[SevenNet-l3i5 (machine-learned potential)] Nb7Ti [P4/mmm, No. 123]: lowest zone-center optical phonon frequency (negative if imaginary) = 105.7 cm^-1
[vdW-DF2] Nb3Ta3As3Sb2P [C2, No. 5], at 6 GPa: lowest zone-center optical phonon frequency (negative if imaginary) = 76.26 cm^-1
[GGA-PBEsol] chalcopyrite AgAlS2 [I-42d]: lowest zone-center optical phonon frequency (negative if imaginary) = 34.86 cm^-1, isotropic average of the lattice thermal conductivity tensor at 300 K = 1.210 W/(m K), lattice contribution to the thermal conductivity normal to the c axis at 300 K = 1.240 W/(m K), lattice thermal conductivity κL along c at 300 K = 1.151 W/(m K), isotropic average of the lattice thermal conductivity tensor at 300 K in the absence of isotopic disorder = 1.215 W/(m K)
[GGA-PBEsol] SrCaAuSb [F-43m], +0.75% uniaxial strain along [100]: lowest zone-center optical phonon frequency (negative if imaginary) = 41.90 cm^-1
[GGA-PBEsol] LuFrTe2 [P63/mmc, No. 194]: lowest zone-center optical phonon frequency (negative if imaginary) = 25.68 cm^-1, mean electronic dielectric constant ε∞ = 7.316, isotropically averaged refractive index n(λ → ∞) = 2.705, optical birefringence (extraordinary minus ordinary) = -0.203
[HSE06] Cu3AuN [Pm-3m]: lowest zone-center optical phonon frequency (negative if imaginary) = 115.5 cm^-1
[PET-MAD-S 1.6 (machine-learned potential)] ordered Sr1.75Ca0.25P [R3m, No. 160]: lowest zone-center optical phonon frequency (negative if imaginary) = 80.39 cm^-1
[r²SCAN] TiVSiC3 [P3m1, No. 156], +1.2% shear strain between [11-20] and [1-100]: lowest zone-center optical phonon frequency (negative if imaginary) = 107.3 cm^-1
[HSE06] Ru3HfB [Pm-3m, No. 221]: lowest zone-center optical phonon frequency (negative if imaginary) = 133.1 cm^-1
[GGA-PBEsol] Ag2ZnGeS2Te2 [Fmm2], on the lattice of Ag2ZnSnS2Te2: lowest zone-center optical phonon frequency (negative if imaginary) = 38.29 cm^-1
[GGA-PBEsol] CdMnV [I4mm, No. 107]: lowest zone-center optical phonon frequency (negative if imaginary) = 122.3 cm^-1
[GGA-PBEsol] ZrAu3NaSe4 [P-43m, No. 215]: lowest zone-center optical phonon frequency (negative if imaginary) = 23.76 cm^-1
[GGA-PBEsol] Ti3Ru [Immm]: lowest zone-center optical phonon frequency (negative if imaginary) = 171.9 cm^-1
[rVV10] HfZrPtSe6 [P3m1], +2.25% shear strain between [11-20] and [1-100]: lowest zone-center optical phonon frequency (negative if imaginary) = 19.91 cm^-1
[GGA-PBEsol] Ga4PAsSb2 [Pmm2, No. 25]: lowest zone-center optical phonon frequency (negative if imaginary) = 45.58 cm^-1, isotropic average of the lattice thermal conductivity tensor at 300 K = 14.76 W/(m K), isotropic average of the lattice thermal conductivity tensor at 300 K in the absence of isotopic disorder = 15.01 W/(m K)
[MACE-MPA-0 (machine-learned potential)] ordered In0.5Ga0.5As [Cm, No. 8], +0.75% biaxial strain in the (001) plane: lowest zone-center optical phonon frequency (negative if imaginary) = 47.12 cm^-1
[r²SCAN] ordered Mg0.125Cd0.875Te [P3m1, No. 156]: lowest zone-center optical phonon frequency (negative if imaginary) = 28.14 cm^-1, isotropic average of the lattice thermal conductivity tensor at 300 K = 3.973 W/(m K), lattice contribution to the thermal conductivity normal to the c axis at 300 K = 3.772 W/(m K), lattice thermal conductivity κL along c at 300 K = 4.375 W/(m K), isotropic average of the lattice thermal conductivity tensor at 300 K in the absence of isotopic disorder = 4.020 W/(m K)
[GGA-PBEsol] LaTe2 [C2/m]: lowest zone-center optical phonon frequency (negative if imaginary) = 39.41 cm^-1
[SOGGA11] ZnSc2O4 [R3m, No. 160]: lowest zone-center optical phonon frequency (negative if imaginary) = 81.63 cm^-1
[GGA-PBEsol] Mo2VTiO6 [R3, No. 146], +3.6% biaxial strain in the (0001) plane, other dimensions held (remark: doubtful: it relaxed to a cell whose proportions differ from the given one's by over 8%): lowest zone-center optical phonon frequency (negative if imaginary) = 26.81 cm^-1
[PET-OMat-S (machine-learned potential)] nickel monosilicide (NiSi) [Pmmn, No. 59], +1.12% shear strain between [001] and [010]: lowest zone-center optical phonon frequency (negative if imaginary) = 184.2 cm^-1
[GGA-PBEsol] ZnY3Mg2 [P-3m1, No. 164]: lowest zone-center optical phonon frequency (negative if imaginary) = 71.91 cm^-1, 300 K lattice-scattering resistivity in the basal plane = 68.69 uOhm cm, phonon contribution to the c-axis resistivity at 300 K = 94.04 uOhm cm, λe-ph = 0.532, 300 K electron mean free path = 2.158 nm
[EAM (force field)] Pd2NiTi [P4/mmm, No. 123]: lowest zone-center optical phonon frequency (negative if imaginary) = 116.4 cm^-1
[vdW-DF2] B8 barium oxide, +2% biaxial strain in the (10-10) plane, other dimensions held: lowest zone-center optical phonon frequency (negative if imaginary) = 66.04 cm^-1
[HSE06] HgRb4P2 [R-3m, No. 166]: lowest zone-center optical phonon frequency (negative if imaginary) = 39.08 cm^-1
[r²SCAN] ordered Co2Si0.5Ge0.5 [Imma, No. 74], on the lattice of Pd4SiGe (remark: doubtful): lowest zone-center optical phonon frequency (negative if imaginary) = -761.0 cm^-1
[CHGNet 0.3.0+D3(BJ) (machine-learned potential)] GaSF [R3m, No. 160], at 8 GPa: lowest zone-center optical phonon frequency (negative if imaginary) = 54.34 cm^-1
[HSE06] Zn3Cd3SeTe5 [P3m1, No. 156], +3% uniaxial strain along [0001], other dimensions held: lowest zone-center optical phonon frequency (negative if imaginary) = 22.35 cm^-1
[GGA-PBEsol] titanium dioxide(H): lowest zone-center optical phonon frequency (negative if imaginary) = 84.00 cm^-1
[r²SCAN] Zn2BC2 [I4/mmm, No. 139]: lowest zone-center optical phonon frequency (negative if imaginary) = 127.8 cm^-1
[r²SCAN] Bi2CuRuO6 [R3, No. 146] (remark: not the ground state; doubtful: this method may have relaxed the cell to another structure than the given one): lowest zone-center optical phonon frequency (negative if imaginary) = 84.62 cm^-1
[MACE-MPA-0 (machine-learned potential)] Cr5Ti [C2/m, No. 12], on the lattice of TiV5: lowest zone-center optical phonon frequency (negative if imaginary) = 164.6 cm^-1